## In2AlGa3As4P2 (space group Cm)
DFT-HSE06 results
mean interatomic distance between aluminum and its 4 nearest neighbouring atoms: 2.450 Å
mean interatomic distance between gallium and its 4 nearest neighbouring atoms: 2.466 Å

## SnS2 (space group Pnnm), fixed PbS2 cell
DFT-r2SCAN results
calculated band gap: 0.45 eV
measured: unstrained SnS2 (berndtite, P-3m1): band gap = 2.1 eV